First-principles data

Task: estimate the DD-PBE0 on HSE06 geometries result for Fe on Ga's site next to Ge on Ga's site in wurtzite GaN (space group P63mc) (charge 0, spin 2, about C1 symmetry, nucleus: N with 1 Ge at 1.83 Å, 2 Ga at 1.95 Å and 1 Fe at 2.10 Å, 2.1 Å from the atom with the most spin).
Answer: a_iso(¹⁴N) 2.98 MHz, axial part b of the ¹⁴N hyperfine interaction (A∥ = a_iso + 2b) 0.60 MHz, e²Qq/h (¹⁴N) -1.75 MHz and Voronoi spin population of the atom 0.053 electrons

Q: What does DFT-HSE06 give for the Zr(Al)–v(N) complex in 2H-aluminum nitride (charge -1, spin 1/2, about Cs symmetry, nucleus: N with 4 Al at 1.88 to 1.92 Å, 4.12 Å from the atom with the most spin, mean of 2 alike)?
A: The a_iso(¹⁴N) is 3.08 MHz, the axial part b of the ¹⁴N hyperfine interaction (A∥ = a_iso + 2b) is 0.58 MHz, the e²Qq/h (¹⁴N) is -0.13 MHz, the nuclear quadrupole coupling asymmetry η is 0.54, the Voronoi spin population of the atom is 0.011 electrons and the local s-channel spin population (PAW-sphere projection) is 0.001 electrons.

Q: What does r²SCAN on HSE06 geometries give for Si on B's site next to Si on B's site in h-BN (space group P63/mmc) (at the measured lattice, charge +1, spin 1/2, about C1 symmetry, nucleus: N with 2 B at 1.43 Å and 1 Si at 1.69 Å, 1.69 Å from the atom with the most spin) (remark: in a test radical the isotropic part was over 25% off the all-electron value)?
A: The a_iso(¹⁴N) is 21.8 MHz and the axial part b of the ¹⁴N hyperfine interaction (A∥ = a_iso + 2b) is 3.23 MHz.

Q: What does PBEsol on HSE06 geometries give for the Al(Si)–B(Si) complex in beta-silicon nitride (space group P6_3/m, hexagonal) (charge -1, spin 1/2, about Cs symmetry, nucleus: N with 1 B at 1.63 Å, 1 Si at 1.78 Å and 1 Al at 1.90 Å, with the most spin)?
A: The a_iso(¹⁴N) is 18.0 MHz, the axial part b of the ¹⁴N hyperfine interaction (A∥ = a_iso + 2b) is 29.6 MHz, the e²Qq/h (¹⁴N) is 2.92 MHz and the Voronoi spin population of the atom is 0.608 electrons.

Q: What does DD-PBE0 on HSE06 geometries give for Al on Si's site next to O on N's site in Si2N2O (space group Cmc21) (charge -1, spin 1/2, about C1 symmetry, nucleus: N with 3 Si at 1.73 to 1.74 Å, 2.73 Å from the atom with the most spin) (remark: this charge is never the stable one)?
A: The a_iso(¹⁴N) is 7.85 MHz, the axial part b of the ¹⁴N hyperfine interaction (A∥ = a_iso + 2b) is 2.24 MHz, the e²Qq/h (¹⁴N) is -2.13 MHz and the Voronoi spin population of the atom is 0.052 electrons.

Q: What does DFT-HSE06 give for the N(O)–Ti(In) complex in cubic indium oxide (charge +3, spin 1/2, on the In site with 6 O at a mean 2.19 Å, about C1 symmetry, nucleus: N with 1 O at 1.34 Å, 1 Ti at 1.97 Å and 1 In at 2.52 Å, part of the defect and with the most spin)?
A: The a_iso(¹⁴N) is 22.1 MHz, the axial part b of the ¹⁴N hyperfine interaction (A∥ = a_iso + 2b) is 32.4 MHz, the e²Qq/h (¹⁴N) is -5.43 MHz, the nuclear quadrupole coupling asymmetry η is 0.56, the Voronoi spin population of the atom is 0.650 electrons and the local s-channel spin population (PAW-sphere projection) is 0.016 electrons.